Simulation summary

Compound & Case & Theory & Remark & Result \\
\hline
Hf_Si near the o-phase Hf$_{0.5}$Zr$_{0.5}$O$_2$(100)/amorphous SiO$_2$ heterointerface & site in the amorphous SiO$_2$ film, 1.0 Å off interface 2, CN = 5 (O) & HISS & one site in one model; involves a charge at which the stack's own anions bond to each other; the same calculation in HSE06 missed its lab check & E(+2/0) − E$_v$, orthorhombic Hf$_{0.5}$Zr$_{0.5}$O$_2$ 2.25 eV \\
an O vacancy near the interface of orthorhombic Hf0.5Zr0.5O2(100) on amorphous Al2O3 & 0.1 Å into the amorphous Al2O3 from interface 2, at a site bonded to 2 Al + 1 Hf + 1 Zr & HSE06 & one site in one model; a metastable level; a lower structure may be missing; this method missed its lab check & E(+2/+1) − E$_v$, orthorhombic Hf$_{0.5}$Zr$_{0.5}$O$_2$ 4.41 eV; thermodynamic (+2/+1) charge-state transition level below the CB minimum of orthorhombic-phase Hf$_{0.5}$Zr$_{0.5}$O$_2$ 1.16 eV; (+2/+1) charge transition level above the VBM of amorphous Al$_2$O$_3$ 3.94 eV; (+2/+1) charge transition level below the CBM of amorphous Al$_2$O$_3$ 1.50 eV \\